Simulation summary

epsilon-GaTe (space group P-6m2) by r²SCAN+rVV10 shifted to the HSE06 gap -> refractive index at long wavelengths 2.98, electronic permittivity 8.88, refractive index at 589 nm 3.36, birefringence at long wavelengths 0.117, birefringence at 589 nm 0.136, onset of direct absorption at 1 per μm 1.96 eV [experiment: GaTe (C2/m): electronic permittivity 6.2]
Fr3IBr2 (space group P-3m1) by r²SCAN+rVV10 shifted to the HSE06 gap -> refractive index at long wavelengths 1.68, electronic permittivity 2.83, refractive index at 589 nm 1.71, birefringence at long wavelengths 0.003, birefringence at 589 nm 0.003, Abbe number 31